Computed values

Compound  Space group  Case  Theory  Result
Zn<sub>2</sub>Sn<sub>3</sub>O<sub>8</sub>  C2/m  -  HSE06@PBE  computed band gap E<sub>g</sub> 3.20 eV
PdNiGe<sub>2</sub>  Pmn2<sub>1</sub>  -1% uniaxial strain along [001]  MACE-MPA-0 (machine-learned potential)  strain energy E<sub>s</sub> 0.384 meV per atom; uniaxial tensile stress (negative in compression) -0.815 GPa